Computed values

Within r2SCAN meta-GGA, aluminium monoxycarbide (I-42d, no. 122) is found to have an E_form of -1.47 eV per atom. Within DFT (PBEsol), Be2ZnTe3 (Cc, no. 9) is found to have an E_form of -0.36 eV per atom. Within r²SCAN+rVV10, Al4Sb3P (Imma, no. 74) (remark: doubtful: it includes the strain energy of another functional's geometry) is found to have an E_form of -0.23 eV per atom. La3Y5Bi4As2Te2 (Cm) was studied in r²SCAN+D3(BJ) (remark: doubtful: it includes the strain energy of another functional's geometry), where its E_form equals -1.47 eV per atom. Mg2IrAl3 (P63/mmc) was studied in OFR2 (remark: doubtful: it includes the strain energy of another functional's geometry), where its E_form equals -0.44 eV per atom. Cs3K3Te2SSe3 (R3) was studied in DFT-LDA, where its E_form equals -0.93 eV per atom. Within vdW-DF3-opt1, VRu2Zn (P4/mmm, no. 123) (remark: doubtful: it includes the strain energy of another functional's geometry) is found to have an E_form of -0.23 eV per atom. Within r2SCAN meta-GGA, Y3PS2 (P-3m1) is found to have an E_form of -2.20 eV per atom. CoPtNi5 (R3m, no. 160) was studied in DFT (PBEsol), where its E_form equals 0.05 eV per atom. Within DFT (PBEsol), InLaGa (P-62m, no. 189) is found to have an E_form of -0.59 eV per atom. Within DFT (PBEsol), Au2SnSb2 (R-3m, no. 166) is found to have an E_form of -0.08 eV per atom. KVCl6 (F-43m) was studied in HSE06 hybrid DFT, where its E_form equals -1.31 eV per atom.